DFT results

formula & space group & case & method & remark & result \\
\hline
bare Si(100) p(2×2) surface with tilted dimers & - & C atom (in C6H15O3Si; bonded to 2 H, O and C; one of 2 alike) of reacted Si(OEt)4 (split into C6H15O3Si (on Si) and C2H5O (on Si)), coverage 0.85 per nm² & r2SCAN ΔSCF on r2SCAN+rVV10 geometries & not checked against measurements; other products may be lower; less sure, as electrons probably drifted into a level that the hole pulls down & core-level C 1s binding-energy shift (relative to C bonded to 2 H, O and C in gaseous Si(OEt)4) 0.89 eV; final-state (screening) part of the C 1s shift (relative to C bonded to 2 H, O and C in gaseous Si(OEt)4) -1.00 eV \\
amorphous In-Ga-Zn-O (In:Ga:Zn = 10:1:1) & - & O atom (bonded to 4 In; 3.41 Å from the defect) at an O vacancy holding one H (charge -1; as H on metal; the missing O was bonded to 3 In; nearest metals In at 2.1 Å, In at 2.2 Å, In at 2.3 Å, In at 2.6 Å and In at 3.6 Å) & HSE06 on r2SCAN geometries & such values missed their lab check; a learned potential made the glass; it may ionize in a larger cell; metals trap two of the electrons, and in HSE06 such forms are almost never as stable as charge +1 & quadrupole coupling C_Q of ¹⁷O 3.38 MHz \\
gas-phase dissociation Ta(NtBu)(NEtMe) → Ta(NEtMe) + NtBu & - & - & ωB97M-V//ωB97X-D3(BJ) & not checked against measurements & bond dissociation energy at 0 K 5.80 eV \\
model native oxide of Cu: Cu$_2$O(100), bridging OH coverage 5.6 per nm² & - & reaction Ru(tmm)(CO)3 → Ru(tmm)(CO)2* + CO (Ru(tmm)(CO)3 = tricarbonyl(trimethylenemethane)ruthenium) at a full inhibitor layer of aniline (bound by aniline + OH* → C6H6N* + H2O; 4.2 per nm²), less one molecule per cell,, 1.43 nm² cell, gas at 10 Pa & transition-state theory on rev-vdW-DF2//r2SCAN+rVV10 & not checked against measurements; from a constrained structure, not a true saddle; with estimated vibrations & Arrhenius activation energy of the reaction from the adsorbed state (250 °C) 1.88 eV; log10 of the rate constant of the reaction from the adsorbed state in s⁻¹ (250 °C) -5.8; log10 of the reverse rate constant in s⁻¹ (250 °C) 12.0; log10 of the reaction probability per collision (250 °C) -19.7 \\
Ru & P6$_3$/mmc & randomly distributed O interstitials, 3.1 per 100 lattice sites & r2SCAN on PBEsol geometries & - & rough share of the projected density of states at the Fermi level (on Ru) 100 %; rough share of the projected density of states at the Fermi level (on O) 0.0 % \\
CH3F adsorbed on Ir(111) & - & - & rev-vdW-DF2 & - & C-H bond length within the adsorbate 1.10 Å; C-F bond length within the adsorbate 1.41 Å \\
amorphous InGaZnO4 of low density (4.75 g/cm³) & - & O atom (of a hydroxyl; neighbours Zn at 1.96 Å (which has 4 O), In at 2.22 Å (5 O); H at 0.963 Å; 0.96 Å from the defect) at interstitial H (charge -1; as a hydroxyl; nearest metals Zn at 2.4 Å, In at 2.7 Å, Ga at 3.0 Å, Zn at 3.4 Å and Zn at 4.0 Å) & HSE06 on r2SCAN geometries & such values missed their lab check; a learned potential made the glass; metals trap two of the electrons, and in HSE06 such forms are almost never as stable as charge +1; includes a lasting rearrangement of the glass & quadrupole coupling C_Q of ¹⁷O -7.32 MHz; field-gradient asymmetry η 0.50 \\
one bismuth atom on an unsupported 1T-ZrS$_2$ monolayer with two sulfur vacancies, one on each side, at the closest possible distance & - & where it lands, in a periodic sheet of 46 atoms & r2SCAN+rVV10 & the spin state depends on the k-mesh & highest filled level relative to the vacuum (on the atom's side) -5.31 eV; lowest empty level relative to the vacuum (on the atom's side) -5.15 eV \\
O dangling bond (backed by one Si) near the interface of SiO2 on Si0.75Ge0.25(110) strained to Si & - & 5.8 Å into the amorphous SiO2 from interface 1, Fermi level at the VBM of Si0.75Ge0.25, against H2 molecules & HSE & one site in one model; not checked against measurements & formation energy from the H-passivated site (charge 0) 3.21 eV; formation energy from the H-passivated site (charge -1) 2.51 eV \\
CH$_2$F$_2$ on partially silylated alpha-cristobalite SiO$_2$(101) with 2.4 OSiMe3 and 2.4 OH per nm² & - & coverage 0.61 per nm², intact & HSE06-D3//r2SCAN+rVV10 & not checked against measurements; one of several forms of this termination & adsorption energy (negative if bound) -0.39 eV \\
gaseous Cu & - & - & ωB97M-V//ωB97X-D3(BJ) & - & ground-state spin multiplicity 2 \\
aqueous Si-O scission with F⁻ as the etching species (Si(OH)$_3$-OSiH$_3$ cluster for SiO$_2$) & - & 6 further explicit waters, etchant at 1 mol/L, associative path & ωB97M-V/C-PCM//B3LYP-D4 & this method missed its lab check & Gibbs energy of the reactant complex relative to the separated reactants (25 °C) -3.3 kJ/mol; Gibbs energy of the first transition state relative to the separated reactants (Si-F forms, 25 °C) 29.2 kJ/mol; Gibbs energy of the intermediate relative to the separated reactants (adduct, 25 °C) 8.7 kJ/mol; Gibbs energy of the second transition state relative to the separated reactants (Si-O breaks, 25 °C) 54.8 kJ/mol; Gibbs energy of the product complex relative to the separated reactants (25 °C) 18.9 kJ/mol \\